4H-SiC(0001):H, neutral N atom on C's site, 0.98 nm² cell by rev-vdW-DF2//r2SCAN+rVV10 (remark: r2SCAN+rVV10 missed its lab check) -> segregation energy from the sixth atomic layer to the second atomic layer (negative if favourable) -0.06 eV, segregation energy from the sixth atomic layer to the fourth atomic layer (negative if favourable) 0.09 eV
4H-SiC(000-1):H, neutral B atom on Si's site, 0.98 nm² cell by r2SCAN+rVV10 (remark: this method missed its lab check) -> segregation energy from the sixth atomic layer to the second atomic layer (negative if favourable) -0.34 eV, segregation energy from the sixth atomic layer to the fourth atomic layer (negative if favourable) -0.01 eV
H-covered 4H-SiC(000-1), neutral P atom on Si's site, 0.98 nm² cell by r2SCAN+rVV10 (remark: this method missed its lab check) -> segregation energy from the sixth atomic layer to the second atomic layer (negative if favourable) 0.19 eV, segregation energy from the sixth atomic layer to the fourth atomic layer (negative if favourable) 0.03 eV
H-covered 4H-SiC(000-1), neutral Sn atom on Si's site, 0.98 nm² cell by HSE06-D3(BJ)//r2SCAN+rVV10 (remark: r2SCAN+rVV10 missed its lab check) -> segregation energy from the sixth atomic layer to the second atomic layer (negative if favourable) -0.16 eV, segregation energy from the sixth atomic layer to the fourth atomic layer (negative if favourable) 0.01 eV
4H-SiC(000-1):H surface, neutral Ga atom on Si's site, 0.98 nm² cell by RPBE//r2SCAN+rVV10 (remark: r2SCAN+rVV10 missed its lab check; a state is metallic, and so sensitive to the k-mesh) -> segregation energy from the sixth atomic layer to the second atomic layer (negative if favourable) 0.12 eV, segregation energy from the sixth atomic layer to the fourth atomic layer (negative if favourable) 0.01 eV